DFT results

baddeleyite-type HfO₂, N_{O} defect, O site, CN = 3 (Hf), d_avg = 2.08 Å, M = 1 μB (q = +4), 0 μB (q = +3), metastable at q = +4 | r²SCAN (remark: it has rearranged away from the named sites; one charge is never the lowest (negative U); the host also self-traps holes; such barriers missed their lab check, and real ones can be far lower) | classical activation energy for hole capture at charge +3, from the CC diagram 0.14 eV
diamond cubic Si in Fd-3m, Sn on Si's site next to interstitial Si, net spin 1 μB at charge +1 and 0 μB at charge 0, in a metastable form at charge +1 | HSE06 (remark: one charge is never the lowest (negative U); it has rearranged away from the named sites; the pair isn't bound at some charges; one vibration describes it poorly; from an extrapolated curve; such barriers missed their lab check, and real ones can be far lower) | classical activation energy for hole capture at charge 0, from the CC diagram 0.10 eV
β-Si3N4 in P63/m, Se on N's site, on the N site with 3 Si neighbours at a mean 1.73 Å, net spin 1 μB at charge 0 and 0 μB at charge -1 | HSE06 (remark: one charge is never the lowest (negative U); such barriers missed their lab check, and real ones can be far lower) | classical electron capture barrier at charge 0 from the configuration coordinate diagram 0.13 eV | Marcus activation energy for electron capture by the defect in charge state 0 0.15 eV | Marcus barrier height for hole trapping at the defect with charge -1 0.95 eV
alpha-quartz O₂Si in P3₂21, P_{O} defect, μ_tot(q = 0) = 1 μB, μ_tot(q = -1) = 0 μB | HSE06 (remark: such barriers missed their lab check, and real ones can be far lower) | classical electron capture barrier at charge 0 from the configuration coordinate diagram 0.97 eV | Marcus activation energy for electron capture by the defect in charge state 0 0.90 eV
GaInO₄Zn in P2/m, S_{O} defect, ordered cations, at the O site with nearest neighbours 3 In + 1 Zn (d_avg = 2.12 Å), spin moment 0 μB in the +4 charge state and 1 μB in the +3 charge state | HISS (remark: it has rearranged away from the named sites; one charge is never the lowest (negative U); an unsure charge correction; such barriers missed their lab check, and real ones can be far lower) | classical activation energy for hole capture at charge +3, from the CC diagram 0.03 eV
GaN, Irᵢ defect, μ_tot(q = 0) = 1 μB, μ_tot(q = -1) = 0 μB | r²SCAN (remark: from an extrapolated curve; such barriers missed their lab check, and real ones can be far lower) | classical activation energy for hole capture at charge -1, from the CC diagram 1.21 eV
4H-SiC in P63mc, C on Si's site next to interstitial H, on the quasi-cubic site of Si, net spin 1 μB at charge 0 and 0 μB at charge -1 | DD-r²SCAN (remark: such barriers missed their lab check, and real ones can be far lower) | classical electron capture barrier at charge 0 from the configuration coordinate diagram 0.09 eV | Marcus activation energy for electron capture by the defect in charge state 0 0.00 eV | Marcus barrier height for hole trapping at the defect with charge -1 1.67 eV
zinc-blende GeSi in F-43m, Hᵢ defect, chemically ordered alloy, total spin moment of 0 μ_B in the +1 charge state and 1 μ_B in the 0 charge state, with the 0 state in a metastable geometry | HISS (remark: one charge is never the lowest (negative U); from an extrapolated curve; such barriers missed their lab check, and real ones can be far lower) | classical electron capture barrier at charge +1 from the configuration coordinate diagram 0.32 eV | classical activation energy for hole capture at charge 0, from the CC diagram 1.12 eV